transition-state theory on rev-vdW-DF2//r2SCAN+rVV10 run on clean (110) surface of tungsten, reaction Hf(NMe2)4 → C8H23HfN4* + H* (by C-H scission; Hf(NMe2)4 = tetrakis(dimethylamido)hafnium) at a full inhibitor layer of hexamethyldisilazane (bound by SiMe3(NHSiMe3) → Si2C6H18N* + ½ H2; 2.0 per nm²), A = 1.48 nm², P = 10 Pa (remark: not checked against measurements; an unconfirmed saddle; the inhibitors move aside, over an unknown barrier; with estimated vibrations) finished: log10 of the rate constant from the adsorbed state in s⁻¹ at 250 °C = -3.1
transition-state theory on HSE06-D3(BJ)//r2SCAN+rVV10 run on SiOCH, modeled as methylated amorphous SiO2 with 2.8 Si-CH3 and 1.4 OH per nm², reaction [C2H3O2]* + Ru(C6H6)(chd) → [C2H3O2]Ru(C6H6)* + chd (Ru(C6H6)(chd) = (benzene)(1,3-cyclohexadiene)ruthenium) at a full inhibitor layer of acetic acid (bound by AcOH + OH* → C2H3O2* + H2O; 0.7 per nm²), A = 1.45 nm², P = 10 Pa (remark: not checked against measurements; from a constrained structure, not a true saddle; one patch of a glass that a learned potential made; the products lie above the transition state; the slab may have a lower form; with estimated vibrations) finished: log10 of the rate constant from the adsorbed state in s⁻¹ at 250 °C = -20.0
transition-state theory on HSE06-D3(BJ)//r2SCAN+rVV10 run on amorphous HfO2 with 6.7 OH per nm², reaction O-H* + Hf(MeCp)2Me2 → O-Hf(MeCp)Me2* + MeCpH (Hf(MeCp)2Me2 = dimethylbis(methylcyclopentadienyl)hafnium) at a full inhibitor layer of (dimethylamino)trimethylsilane (bound by SiMe3(NMe2) + H* → SiC3H9* + C2H7N; 2.5 per nm²), 1.19 nm² cell, gas at 10 Pa (remark: not checked against measurements; from a constrained structure, not a true saddle; one patch of a glass that a learned potential made; with estimated vibrations) finished: log10 of the rate constant from the adsorbed state in s⁻¹ at 250 °C = -24.7
transition-state theory on optB88-vdW//r2SCAN+rVV10 run on amorphous Al2O3 with 7.2 OH per nm², reaction [C5H7O2]* + Ru(EtCp)2 → EtCp* + [C5H7O2]Ru(EtCp)* (Ru(EtCp)2 = bis(ethylcyclopentadienyl)ruthenium) at a full inhibitor layer of acetylacetone (enol) (bound by Hacac + OH* → C5H7O2* + H2O; 3.6 per nm²), less one molecule per cell,, 1.11 nm² cell, gas at 10 Pa (remark: not checked against measurements; from a constrained structure, not a true saddle; one patch of a glass that a learned potential made; the slab has a lower form; with estimated vibrations) finished: log10 of the rate constant from the adsorbed state in s⁻¹ at 250 °C = -46.0
transition-state theory on HSE06-D3(BJ)//r2SCAN+rVV10 run on OH-covered Cu2O(100) (5.6 bridging OH per nm²), a model for native Cu oxide, reaction Ta(NMe2)5 → Ta(NMe2)4* + NMe2* (with further changes of bonds; Ta(NMe2)5 = pentakis(dimethylamido)tantalum), A = 1.43 nm², P = 10 Pa (remark: r2SCAN+rVV10 missed its lab check on sticking probabilities; the saddle may be that of another motion; with estimated vibrations) finished: log10 of the rate constant from the adsorbed state in s⁻¹ at 250 °C = 4.7
transition-state theory on ωB97M-V//r2SCAN+rVV10 run on amorphous Si3N4 with 4.3 NH2 and 4.3 NH per nm², carrying the product of Ru(dmbd)(CO)3 → Ru(dmbd)(CO)2* + CO, reaction Ru(dmbd)(CO)2* + H2 → RuH(CO)2(dmbd·H)*, 1.16 nm² cell, gas at 10 Pa (remark: not checked against measurements; a higher saddle may lie on the way; its edge-sharing tetrahedra may be unusually reactive; one patch of a glass that a learned potential made; the slab has a lower form) finished: log10 of the rate constant from the adsorbed state in s⁻¹ at 250 °C = 1.7
transition-state theory on rev-vdW-DF2//r2SCAN+rVV10 run on clean (0001) surface of ruthenium, reaction [C4H7O]* + HfCp(NMe2)3 → NMe2* + [C4H7O]Hf(C5H5)(NMe2)2* (HfCp(NMe2)3 = (cyclopentadienyl)tris(dimethylamido)hafnium) at a full inhibitor layer of butanal (bound by butanal → C4H7O* + ½ H2; 3.8 per nm²), A = 1.57 nm², P = 10 Pa (remark: not checked against measurements; an unconfirmed saddle; with estimated vibrations) finished: log10 of the rate constant from the adsorbed state in s⁻¹ at 250 °C = -17.1
transition-state theory on optB88-vdW//r2SCAN+rVV10 run on bare Cu(111), reaction Si(nBu)(OH)3 → Si(nBu)(OH)2* + OH* (Si(nBu)(OH)3 = butyltrihydroxysilane), 0.88 nm² cell, gas at 10 Pa (remark: r2SCAN+rVV10 missed its lab check on sticking probabilities; crowded by its periodic images; with estimated vibrations) finished: log10 of the rate constant from the adsorbed state in s⁻¹ at 250 °C = -0.4
transition-state theory on rev-vdW-DF2//r2SCAN+rVV10 run on H-terminated Si0.5Ge0.5(100)-(2×1) (one H per dimer atom), reaction Ge-H* + HfCl4 → Ge-Cl* + HfHCl3, A = 1.22 nm², P = 10 Pa (remark: this method missed its lab check on sticking probabilities; one random arrangement of the alloy; with estimated vibrations) finished: log10 of the rate constant from the adsorbed state in s⁻¹ at 250 °C = 1.9
transition-state theory on optB88-vdW//r2SCAN+rVV10 run on clean TiN(100), reaction Ru(dmbd)(CO)3 → Ru(dmbd)(CO)2* + CO* (Ru(dmbd)(CO)3 = tricarbonyl(2,3-dimethylbutadiene)ruthenium) at a full inhibitor layer of butanal (bound by butanal → C4H7O* + ½ H2; 5.6 per nm²), A = 1.78 nm², P = 10 Pa (remark: not checked against measurements; a higher saddle may lie on the way; from a constrained structure, not a true saddle; the inhibitors move aside, over an unknown barrier; the true top may be higher; with estimated vibrations) finished: log10 of the rate constant from the adsorbed state in s⁻¹ at 250 °C = -17.6
transition-state theory on optB88-vdW//r2SCAN+rVV10 run on clean (111) surface of platinum, reaction Hacac → C5H7O2* + H* (by C-H scission, with further changes of bonds; Hacac = acetylacetone (enol)), A = 1.07 nm², P = 10 Pa (remark: r2SCAN+rVV10 missed its lab check on sticking probabilities; its electronic state is in doubt; with estimated vibrations) finished: log10 of the rate constant from the adsorbed state in s⁻¹ at 250 °C = 6.7
transition-state theory on optB88-vdW//r2SCAN+rVV10 run on a-Ta2O5 with an OH site density of 4.7 sites/nm², reaction O-H* + MoCl5 → O-MoCl4* + HCl at a full inhibitor layer of acetylacetone (enol) (bound by Hacac + OH* → C5H7O2* + H2O; 3.1 per nm²), A = 1.27 nm², P = 10 Pa (remark: not checked against measurements; one patch of a glass that a learned potential made; the slab has a lower form; with estimated vibrations) finished: log10 of the rate constant from the adsorbed state in s⁻¹ at 400 °C = 3.6
transition-state theory on optB88-vdW//r2SCAN+rVV10 run on clean (110) surface of molybdenum, reaction MoO2Cl2 → MoO2Cl* + Cl* at a full inhibitor layer of trimethoxy(propyl)silane (bound by Si(nPr)(OMe)3 → SiC5H13O2* + CH2O* + ½ H2; 2.0 per nm²), A = 1.54 nm², P = 10 Pa (remark: not checked against measurements; from a constrained structure, not a true saddle; the adsorbed precursor is ionized, so this holds only at about one per cell; the inhibitors move aside, over an unknown barrier; the top may be a constrained point on the way into the layer; with estimated vibrations) finished: log10 of the rate constant from the adsorbed state in s⁻¹ at 400 °C = 7.1
transition-state theory on rev-vdW-DF2//r2SCAN+rVV10 run on model native oxide of Mo: a-MoO3, 4.1 OH nm⁻², reaction O-H* + MoO2Br2 → O-MoOBr2(OH)*, A = 1.46 nm², P = 10 Pa (remark: this method missed its lab check on sticking probabilities; an upper limit; from a constrained structure, not a true saddle; one patch of a glass that a learned potential made; with estimated vibrations) finished: log10 of the rate constant from the adsorbed state in s⁻¹ at 250 °C = 8.1